First-principles data

Compound; Space group; System; Method; Remark; Result
gas-phase negative ion formation via e⁻ + GaF₂(NH₂) → GaF(NH₂) + F⁻; -; -; B2GP-PLYP-D3(BJ)//ωB97X-D3(BJ); not checked against measurements; thermodynamic energy threshold E_thr at 0 K 2.07 eV
surface-fluorinated α-Al₂O₃(0001), 15.3 F nm⁻²; -; ligand transfer F* + BBr3 → Br* + BFBr2, which hands Br to a top Al atom (originally bonded to 3 O and 3 F), 1.37 nm^2 surface supercell; HSE06-D3(BJ)//r2SCAN+rVV10; not checked against measurements; "initial-state adsorption energy E_ads (negative values indicate binding) -0.48 eV; reaction energy with the surface in its lowest-energy configuration found, separated reactants to separated products 0.56 eV"
the gas-phase ion-pair formation e⁻ + AlH(SiMe3) → AlH⁻ + SiMe3⁺ + e⁻; -; -; B2GP-PLYP-D3(BJ)//ωB97X-D3(BJ); not checked against measurements; thermodynamic energy threshold E_thr at 0 K 7.59 eV
Co; P6₃/mmc; freestanding 0.56-nm-diameter nanowire oriented along the [10-10] direction, 10 atoms/cell; RPBE on rescaled PBEsol geometries; a lower magnetic state may have been missed; DOS at E_F 1.13 states/(eV atom)
bare CoSi2(111), ending in a Si-Co-Si trilayer; -; C atom (bonded to 2 O, and to Co of the surface) of intact adsorbed CO2, coverage 0.91 per nm²; PBEsol ΔSCF on r2SCAN+rVV10 geometries; its lab check passed, but had no case like this; BE(C 1s) relative to the Fermi edge with single-line experimental calibration 286.67 eV
4H-SiC; -; Zn-for-Si substitution (ZnSi), 4H polytype, Si(h) site, q = -2, no phonon-carrier scattering, defect concentration 1×10²⁰ cm⁻³, directionally averaged; r2SCAN + T-matrix and Boltzmann transport; "this method missed its lab check on dopants that give free carriers; the defect's scattering is probably a little low"; lattice thermal conductivity κ_L at 300 K including only the force-constant perturbation of the defect 307 W/mK
gas-phase dissociation TiF4(SMe2)⁻ → TiF3(SMe2)⁻ (as loosely held pieces) + F; -; -; ωB97M-V//ωB97X-D3(BJ); "not checked against measurements; spin-contaminated"; 0 K dissociation energy 6.24 eV
1H-MoSe₂ monolayer, free-standing, with one top-side Se point vacancy and one Al atom; -; transition state for permeation through the layer; r2SCAN+rVV10; -; E_def of the sheet 5.11 eV
non-crystalline Ga₂O₃; -; "O atom (bonded to 3 Ga; 2.39 Å from the defect) at an O vacancy holding one H (charge -1; as H on metal; the missing O was bonded to 3 Ga; nearest metals Ga at 1.1 Å, Ga at 1.6 Å, Ga at 2.5 Å, Ga at 3.1 Å and Ga at 3.4 Å)"; LAK on r2SCAN geometries; "such values missed their lab check; a learned potential made the glass; metals trap two of the electrons, and in HSE06 such forms are almost never as stable as charge +1"; ¹⁷O quadrupolar coupling constant C_Q 6.32 MHz
Ca-doped tetragonal (P42/nmc) Hf₀.₅Zr₀.₅O₂ with Ca on 3.12% of cation sites and compensating vacancies on 1.56% of O sites; -; on a (001) polar-phase template at 0% epitaxial strain, in its own energetically favored orientation, one Zr₁₆Hf₁₅CaO₆₃ quasirandom configuration; r²SCAN; not checked against measurements; "shortest pseudocubic lattice parameter 5.056 Å; second-longest pseudocubic lattice parameter 5.086 Å; longest pseudocubic lattice parameter 5.269 Å"
B2 RhIn; -; at the r2SCAN equilibrium geometry; r2SCAN+SOC + Boltzmann transport with a constant mean free path; "the same calculation in r2SCAN missed its lab check; the lattice has imaginary phonons at 295 K in one or more functionals; the mean Hall coefficient's sign depends on the scattering that is assumed"; ordinary R_H (295 K, B → 0) -1.89 ×10⁻¹⁰ m³/C
TaCp(CO)2 adsorbed on N-terminated ε-TaN(10-11); -; -; rev-vdW-DF2; this method missed its lab check; ΔE_form (ref. Ta(s), CH₄(g), H₂O(g), H₂(g)) 4.91 eV
ZnInGaO₄; R3m; As-for-In substitution (AsIn), ordered structure, neutral charge state, defect concentration 1×10²⁰ cm⁻³; r2SCAN + T-matrix and Boltzmann transport; "this method missed its lab check; the real, disordered material conducts heat much less well"; "average mass-only phonon-defect scattering rate at 0.5 THz 0.0018 ns⁻¹; average mass-only phonon-defect scattering rate at 1 THz 0.028 ns⁻¹; average mass-only phonon-defect scattering rate at 1.5 THz 0.15 ns⁻¹; average mass-only phonon-defect scattering rate at 2 THz 0.40 ns⁻¹; average mass-only phonon-defect scattering rate at 3 THz 11 ns⁻¹; average mass-only phonon-defect scattering rate at 4 THz 9.1 ns⁻¹"
pyridine adsorbed on fluorinated bixbyite In2O3(111), with 3.4 bridging F per nm²; -; coverage 0.56 per nm², intact; r2SCAN+rVV10; -; "surface deformation energy 0.24 eV; molecular deformation energy on adsorption 0.03 eV; interaction energy of the deformed adsorbate and surface -1.78 eV; E_c^nl contribution to E_ads -0.45 eV"
bare Ru(0001); -; Cl atom (bonded to 3 Ru of the surface) of reacted AlMe2Cl (split into CH3Al (on Ru), CH3 (on Ru) and Cl (on Ru)), coverage 0.99 per nm²; r2SCAN ΔSCF on r2SCAN+rVV10 geometries; "not checked against measurements; other products may be lower"; "core-level Cl 2p3/2 binding-energy shift (relative to Cl bonded to Al in gaseous AlMe2Cl, after adding the adsorbate-free surface's work function) -1.42 eV; initial-state part of the Cl 2p3/2 shift (relative to Cl bonded to Al in gaseous AlMe2Cl, after adding the adsorbate-free surface's work function) 2.07 eV; final-state (screening) part of the Cl 2p3/2 shift (relative to Cl bonded to Al in gaseous AlMe2Cl, after adding the adsorbate-free surface's work function) -3.49 eV"
gas-phase reaction Ge(hmds)2 + NH3 → Ge(NH2)(hmds) + SiMe3(NHSiMe3); -; hmds: bis(trimethylsilyl)amido; transition-state theory on ωB97M-V//PBE0-D3(BJ); "not checked against measurements; the barrier from the reactants' complex may be much higher"; "lg(k′/s⁻¹) at 200 °C and 100 Pa coreactant partial pressure, pseudo-first-order -2.2; lg(k′/s⁻¹) at 300 °C and 100 Pa coreactant partial pressure, pseudo-first-order -1.5; lg(k′/s⁻¹) at 400 °C and 100 Pa coreactant partial pressure, pseudo-first-order -1.0"
RhAl; Pm-3m; freestanding 2.32 nm (110) film, 11 ML, T = 300 K, I ∥ [1-10]; r²SCAN; not checked against measurements; "width-normalized ballistic conductance at ΔE_F = -0.2 eV 10.3 G₀/nm; width-normalized ballistic conductance at ΔE_F = -0.1 eV 10.3 G₀/nm; width-normalized ballistic conductance at ΔE_F = +0.1 eV 11.0 G₀/nm; width-normalized ballistic conductance at ΔE_F = +0.2 eV 12.4 G₀/nm"
an intermediate of the gas-phase ligand exchange TaI5 + BH3 → TaHI4 + BH2I; -; singlet, with both the old and the new bonds; ωB97X-D3(BJ); -; "relative entropy at 298 K and 1 bar (vs. separated reactants) -148.1 J/(mol K); r_Ta–B (extra reactant–reactant bond) 2.77 Å; Mayer bond index of the additional Ta–B bond joining the two reactants 0.22; q_Hirshfeld (first reactant fragment) 0.23 e"
initially bare Si0.5Ge0.5(100), with buckled dimers (p(2×2)), after adsorbing 9.8 Br per nm²; -; removal of one surface atom as SiBr4(g), 1.23 nm^2 surface supercell; RPBE//r2SCAN+rVV10; "not checked against measurements; a rebuilt layer, which a real surface needn't reach; an upper bound; one random arrangement of the alloy"; energy of removal at the most favourable site found, using surface ligands where any are needed -1.33 eV
pristine rutile GeO₂(110); -; "surface Ge atom (bonded to 5 O; 1.5 Å below the surface's top heavy atom; one of 6 alike)"; r2SCAN ΔSCF on r2SCAN+rVV10 geometries; "its lab check passed, but had no case like this; a 3p hole stands in for the 3d one"; initial-state part of BE(Ge 3d5/2) − BE(substrate Ge 3d5/2) 0.48 eV
aqueous hydrolysis of the germanium model compound GeH(GeH₃)₂-GeH₃ at the Ge-Ge bond; -; direct pathway with no adduct intermediate, in pure water, 3 extra water molecules treated explicitly; ωB97M-V/SMD//B3LYP-D4; "this method missed its lab check; rough, as its top isn't a saddle; ωB97M-V's barriers for Ge and SiGe are far above those from measured etch rates"; "in vacuo electronic energy contribution to the free energy of activation at 25 °C 314.7 kJ/mol; solvation contribution to the Gibbs free energy of activation (implicit solvent, 25 °C) -172.1 kJ/mol; zero-point energy contribution to the Gibbs free energy of activation at 25 °C -4.6 kJ/mol; ΔH‡_thermal (25 °C, excl. ZPE) 2.7 kJ/mol; entropy term (-TΔS) of the free energy barrier at 25 °C 36.1 kJ/mol"
amorphous Ga-Zn mixed oxide with a molar Ga-to-Zn ratio of 5:1; -; "O atom (bonded to 2 Ga and 1 Zn; 3.09 Å from the defect) at an O vacancy holding one H (charge +1; as H on metal; the missing O was bonded to 3 Ga; nearest metals Ga at 1.8 Å, Ga at 2.0 Å, Ga at 2.0 Å, Zn at 3.2 Å and Ga at 3.4 Å)"; r²SCAN; "not checked against measurements; a learned potential made the glass; includes a lasting rearrangement of the glass; without the cell's charged background, about 0.2 eV higher per unit of positive charge; with the core hole its sign may differ"; "initial-state contribution to the O 1s binding energy shift from the average over O atoms in the defect-free film -0.60 eV; initial-state oxygen 1s core-electron binding energy minus that of the same atom without the defect -0.42 eV"
gas-phase DEA reaction e⁻ + CoH → Co + H⁻; -; -; r2SCAN-D4//ωB97X-D3(BJ); not checked against measurements; thermodynamic energy threshold E_thr at 0 K 1.94 eV
a free-standing (111) film of 8 cation layers cut from polar orthorhombic (Pca21) Hf0.5Zr0.5O2; -; polar axis c, Hf and Zr in alternate planes, bare; one-shot HSE06 on r2SCAN+rVV10 orbitals and geometries; "this method missed its lab check; the k-mesh can miss a band edge"; "ionization energy from the bulk VBM at the positive polar surface 6.50 eV; ionization energy from the bulk VBM at the negative polar surface 9.61 eV"